Computed values

compound; symmetry; case; functional; result
AlB2-type scandium diboride; -; +1.5% shear, axes [11-20] and [0001]; PW91; "DOS near E_F (about ±0.2 eV) 0.312 states/eV per atom; average v_F 5.917 10⁵ m/s; free-carrier plasma energy averaged over all directions 5.507 eV; ⟨ρλ⟩ (orientational average) 10.09 10⁻¹⁶ Ω m²; strain-induced change in total energy 1.265 meV atom⁻¹; shear stress τ 2.708 GPa"
Li2O (dilithium oxide); Fm-3m; under 3 GPa; LDA; calculated min. direct gap 5.740 eV
NaCl-type tin monoarsenide; -; under 3 GPa; WC; atomic volume 23 Å3/atom
hexagonal Li3P; P63/mmc; +1.5% biaxial strain in the (11-20) plane; PBE+D3; m_e* 0.30 m_e